Computed values

At the DFT (r2SCAN) level, ZnCu2SiSe4 [I-42m] shows an enthalpy of formation of -0.5 eV per atom.
According to DFT (r2SCAN), Be2ZnMgSe4 [Pmn21] has an enthalpy of formation of -1.0 eV per atom.
At the DFT (r2SCAN) level, AgLu23SrBa11O48 [Pm] shows an enthalpy of formation of -3.4 eV per atom.
According to r²SCAN+rVV10, Ba2CBi [P1] has an enthalpy of formation of -0.8 eV per atom.
According to r²SCAN+rVV10, CuTlO2 [Cmcm] has an enthalpy of formation of -0.7 eV per atom.
According to optB86b-vdW, Ca3As2S6 [P-1] has an enthalpy of formation of -1.2 eV per atom.
At the DFT (r2SCAN) level, VMn4N5 [P4/nmm] shows an enthalpy of formation of -0.7 eV per atom.
According to DFT (r2SCAN), WGdO4Cl [C2/m] has an enthalpy of formation of -2.8 eV per atom.
At the DFT (r2SCAN) level, ZrTa2 [P-3m1] shows an enthalpy of formation of 0.1 eV per atom.
At the r²SCAN+D4 level, TaSe2 [R-3m] shows an enthalpy of formation of -0.9 eV per atom.
At the DFT (r2SCAN) level, Pd6Ra9O2 [R-3] shows an enthalpy of formation of -0.9 eV per atom.
According to DFT (r2SCAN), TiAl2O5 [Pbam] has an enthalpy of formation of -3.2 eV per atom. Measurements on TiAl2O5 (Cmcm) find a formation enthalpy of -629.9 kcal/mol (298 K).
According to DFT (r2SCAN), Sn7Ti3O20 [Cmmm] has an enthalpy of formation of -2.3 eV per atom.
According to DFT (r2SCAN), ZrHfBa2N4 [Pmma] has an enthalpy of formation of -1.6 eV per atom.
At the DFT (r2SCAN) level, Fe3NiSi4 [R3] shows an enthalpy of formation of -0.3 eV per atom.
According to DFT (r2SCAN), Bi6As10O23 [P1] has an enthalpy of formation of -1.3 eV per atom.
At the DFT (r2SCAN) level, Ta2Zn2CuN5 [Cmc21] shows an enthalpy of formation of -0.7 eV per atom.
At the r²SCAN+rVV10 level, CuBSe2 [C222] shows an enthalpy of formation of -0.2 eV per atom.
At the DFT (r2SCAN) level, NiTaP [Pnma] shows an enthalpy of formation of -0.8 eV per atom.
At the DFT (r2SCAN) level, ScAcGe [I4/mmm] shows an enthalpy of formation of -0.7 eV per atom.
At the DFT (r2SCAN) level, KGaH3 [P21/c] shows an enthalpy of formation of -0.3 eV per atom.
At the r²SCAN+rVV10 level, RuMg2Sr3O3 [P4/nmm] shows an enthalpy of formation of -2.0 eV per atom.
According to hybrid DFT (HSE06), MoCu2O5 [C2/m] has an enthalpy of formation of -1.3 eV per atom.
At the r²SCAN+D4 level, ZnBi2O4 [Ccce] shows an enthalpy of formation of -1.3 eV per atom.